Calculations on the C-S pair (C_i–S_Si) in Si-I (charge +1, spin 1/2, about Cs symmetry, nucleus: Si with 1 C at 1.89 Å and 3 Si at 2.34 to 2.43 Å, 1.89 Å from the atom with the most spin) with HSE06 hybrid DFT yield a Voronoi atomic spin population ρ of 0.009 electrons, a s contribution to the site's PAW-sphere spin magnetisation of -0.004 electrons, a l = 1 component of the spin population in the atom's PAW sphere of -0.010 electrons and an integrated d spin density inside the atomic PAW sphere of 0.010 electrons.